DFT results

formula & symmetry & system & functional & calculated electronic band gap [eV] \\
\hline
CsRbLi2Br4 & Imm2 & - & DD-PBE0 & 6.94 \\
ScCuAl4Ge2 & R-3m & - & N12 & 0.00 \\
Bi$_{2}$SbGaS$_{6}$ & R3m & under 1.5 GPa pressure & BEEF-vdW & 0.55 \\
HgPbMg$_{2}$Te$_{4}$ & C2/m & - & LDA & 0.00 \\
C$_{14}$H$_{12}$Cl$_{6}$Si$_{2}$ & P$\bar{1}$ & biaxially strained by +1.5% in the (001) plane & B3LYP & 5.60 \\
Ti$_{3}$Sn & Pm$\bar{3}$m & biaxially strained by +2.4% in the (110) plane & HSE & 0.00 \\
Mg$_{4}$SSe$_{2}$Te & Ama2 & - & HSE & 2.65 \\
TiRuAl & Amm2 & +3% uniaxial strain along [001] & GGA-PBEsol & 0.00 \\